First-principles data

[r²SCAN+rVV10 with HSE06 band edges] Ag2ZnSiTe4 in I-4, tetragonal, Li on the Zn site (Li_Zn): (-/0) acceptor level above the valence band = 0.04 eV, (-/0) acceptor level below the conduction band = 1.51 eV
[r²SCAN with HSE06 band edges] InGaN2 in Pmc21, orthorhombic, Mg on the Ga site (Mg_Ga), reservoirs: phases into which the host would decompose: E_form (E_F at midgap) = 0.96 eV